Compound, Symmetry, Case, Theory, Remark, Result
GaAs, -, interstitial Au atom, hybrid DFT (HSE06), a lower state may be missing; this method missed its lab check, highest stable charge state 1 e; lower end of the stable charge-state range -1 e
the gas-phase reaction SiCl3(CH2CH2CH3) + Si(NH2)(OSiH3)3 → Si(OSiH3)3(NHSiCl2(CH2CH2CH3)) + HCl, -, second reactant: a molecular model of an amino group on oxide; surface modeled: silicon oxynitride, ωB97X-D3(BJ), -, molar activation entropy from infinitely separated reactants along the singlet reaction path at 1 bar and 298 K -243.8 J/(mol K); vibrational zero-point component of Δ‡H on the singlet PES referenced to the separated reactants 14.0 kJ mol⁻¹
wurtzite Al0.67Sc0.33N with Ga on 8.33% of the cation sites, -, "(0001) film at -3% biaxial strain, one quasi-random Al28Sc16Ga4N48 cell, uniform polarization reversal through the layered hexagonal structure", r²SCAN+rVV10, this method missed its lab check; real films switch at far lower fields, "Ec,int from the path's maximum slope, forward direction 36.4 MV/cm; homogeneous-switching coercive field from the path's steepest slope, backward 36.7 MV/cm"
gas-phase reaction CH2CHNCH2 → CH2CH + CH2N, -, -, optB88-vdW//PBE0-D3(BJ), not checked against measurements, ΔrH(298 K) 359.7 kJ mol⁻¹
gas-phase reaction TaCl4(hmds) → TaCl4 + hmds, -, hmds: bis(trimethylsilyl)amido, PBE0-D3(BJ), -, "Ta-L bond length in the reactant (L = leaving ligand, bound through N) 1.905 angstrom; total bond order to the leaving ligand (Wiberg-Mayer analysis) 1.27; relaxed force constant of the bond that breaks 391 N/m; Σq_Bader over the atoms of the leaving ligand, reactant state -0.32 e; De (frozen fragment geometries) 522 kJ mol⁻¹"
AlBrI* -> AlI* + Br* on γ-TiAl(110) with Al termination, -, -, harmonic transition-state theory on optB88-vdW//rev-vdW-DF2, the same calculation in rev-vdW-DF2 missed its lab check on barriers, base-10 logarithm of the forward reaction rate constant in s⁻¹ at 200 °C 9.5; base-10 logarithm of the forward reaction rate constant in s⁻¹ at 300 °C 10.0; base-10 logarithm of the forward reaction rate constant in s⁻¹ at 400 °C 10.3; log10 of the reverse reaction rate per site in s⁻¹ at unit coverages and 300 °C 11.6
surface decomposition of SiH2OCH3* to SiHOCH3* + H* on the Si termination of TaSi2(10-12), -, -, rev-vdW-DF2, the surface itself rearranges, "Si-H bond length in the transition state (breaking bond) 2.32 angstrom; abs(ν_imag) at the TS, rigid slab 576 1/cm; q_Bader(ads) at the TS -0.96 e; zero-point vibrational energy correction to the forward reaction barrier -0.09 eV"
gas-phase ion-pair formation e⁻ + SiMe3(OMe) → SiMe3⁺ + OCH3⁻ + e⁻, -, -, CCSD(T)//ωB97X-D3(BJ), not checked against measurements, thermochemical threshold at 0 K 9.82 eV
amorphous form of InGaZnO4, -, "O atom (bonded to 4 In; 3.72 Å from the defect) at an O vacancy holding two H (charge 0; as two H on metals; the missing O was bonded to 3 In and 1 Zn; nearest metals In at 2.1 Å, In at 2.3 Å, Zn at 2.3 Å, In at 2.4 Å and Zn at 2.9 Å)", LAK on r²SCAN geometries, such values missed their lab check; a learned potential made the glass; includes a lasting rearrangement of the glass, ¹⁷O C_Q -1.12 MHz
hexagonal Hf, P63/mmc, La substituting for Hf at the I2 intrinsic stacking fault on (0001), DFT (r2SCAN), this method missed its lab check, "change in fault energy per 1% of sites, estimated for a dilute random solid solution -11.8 mJ/m²"
4H-SiC, -, "interstitial C, total magnetic moment 1 μB for q = -1 and 0 μB for q = -2", DD-r²SCAN, -, trap level Et − Ev (-1/-2) 2.92 eV; trap depth Ec − Et (-1/-2) 0.58 eV
amorphous In-Ga-Zn oxide (In:Ga:Zn = 1:1:4), -, "Zn atom (neighbours O at 1.86, 1.90 and 2.01 Å; nearest metal Zn at 2.76 Å; 1.89 Å from the defect) at an O vacancy (charge +1; the missing O was bonded to 1 In and 3 Zn; nearest metals Zn at 1.7 Å, Zn at 1.7 Å, Zn at 1.9 Å, In at 2.4 Å and Ga at 3.6 Å)", HSE06 on r²SCAN geometries, not checked against measurements; a learned potential made the glass; the isotropic part lacks core polarization; this form is never the stable one in HSE06, Fermi contact term a_iso for ⁶⁷Zn 36.5 MHz; smallest-magnitude principal value of the ⁶⁷Zn hyperfine tensor 25.8 MHz; ⁶⁷Zn hyperfine principal value (intermediate in magnitude) 35.5 MHz; ⁶⁷Zn hyperfine tensor eigenvalue of greatest magnitude 48.3 MHz
amorphous In-Zn mixed oxide with a molar In-to-Zn ratio of 5:1, -, "In atom (with a share of the trapped electrons; neighbours O at 2.16, 2.19 and 2.25 Å; nearest metal In at 3.01 Å; 1.9 Å from the defect) at an O vacancy (charge 0; the missing O was bonded to 3 In; nearest metals In at 1.9 Å, In at 2.5 Å, In at 2.5 Å, In at 3.1 Å and In at 3.3 Å)", LAK on r²SCAN geometries, "such values missed their lab check, which had only other elements; a learned potential made the glass; it may ionize in a larger cell", nuclear quadrupole interaction constant C_Q(¹¹⁵In) -230 MHz; EFG asymmetry parameter η 0.50
isolated Al2O3(100) slab of 6 cation layers built from the θ phase (C2/m), -, "2×1 slab with H2O adsorbed on both sides, 3 per 33 Å² on each, indexed to a 11.8 × 2.9 × 5.6 Å cell", r²SCAN+rVV10, not checked against measurements, "⟨q_Bader⟩ of cations in cation layer 1 (surface layer = 1, average of both faces) 2.50 e; ⟨q_Bader⟩ of cations in cation layer 2 (surface layer = 1, average of both faces) 2.51 e; ⟨q_Bader⟩ of cations in cation layer 3 (surface layer = 1, average of both faces) 2.50 e"
gaseous Ru(CO)4(NCMe), -, name: (acetonitrile)tetracarbonylruthenium, binary-encounter-Bethe (BEB) theory on Hartree-Fock orbitals with an ωB97M-V threshold, not checked against measurements; Hartree-Fock's electronic state may differ from DFT's, peak total electron-impact ionisation cross-section 21.7 Å²; incident electron energy at maximum ionization cross section 88 eV
m-HfO2, -, "Rh replacing Hf, total magnetic moment 1 μB for q = -2 and 0 μB for q = -3, metastable configuration at q = -2", HSE06 + one-dimensional multiphonon theory, "depends on where the coupling is taken; such values missed their lab check badly, and real capture can be far faster", "direct multiphonon-emission cross section for conduction-band electron capture at 300 K, q = -2 4.1e-23 cm²; direct multiphonon-emission cross section for conduction-band electron capture at 150 K, q = -2 1.5e-24 cm²; direct multiphonon-emission cross section for conduction-band electron capture at 450 K, q = -2 2.4e-22 cm²; Cn (300 K, direct multiphonon capture, defect charge q = -2 before capture) 3.8e-16 cm³/s; apparent activation energy for thermally activated electron capture, from σn(T) near 300 K, capture at charge -2 0.12 eV"